DFT (r2SCAN) gives In4Ag7AuBi2Sb2 [Cm] a calculated bandgap of 0.00 eV.
revTPSS gives W7Mo [P-4m2, No. 115] an average DOS within approximately ±0.4 eV of the Fermi level of 0.460 states/eV per atom.
rev-vdW-DF2 gives Bi4As4Se8Te3S [Pm, No. 6] a mixing energy relative to BiAsSe2Te and BiAsSe2S in the R-3m structure of 8.417 meV/atom.
DFT (r2SCAN) gives niobium at the chromium position in V7Cr [I4/mmm, No. 139] (site fraction 1/4) a substitution energy of 0.20 eV.
hybrid DFT (HSE06) predicts that cadmium at the lithium position in trigonal KLiSO4 (site fraction 1/6) has a unit-cell parameter a of 5.267 angstrom, a c-axis lattice parameter of 8.626 angstrom, a ⟨dNN⟩ (dopant site, 4-fold coordination) of 2.388 angstrom and a lattice volume change on a per-atom basis of 3.141 %.
DFT (PBEsol) predicts that the (001) surface of Pb2CdS3 [Cmcm] (8.7 Å film) has a calculated bandgap of 0.97 eV.
DFT (r2SCAN) predicts that strontium at the lutetium position in Ba2LuWO6 [Fm-3m, No. 225] (site fraction 1/4) has a unit-cell parameter a of 8.392 angstrom, a ⟨dNN⟩ (dopant site, 6-fold coordination) of 2.340 angstrom and a lattice volume change on a per-atom basis of 2.451 %.
DFT (PBEsol) gives La2CdHgSi2 [C2, No. 5] a unit-cell parameter a of 6.156 angstrom, a unit cell dimension b of 15.32 angstrom, a c-axis lattice parameter of 4.334 angstrom, a theoretical density of 7.400 g/cm3, an avg. NN distance rNN of 2.794 angstrom and a mean separation ⟨d⟩ between mercury and its 3 closest neighbors of 2.532 angstrom.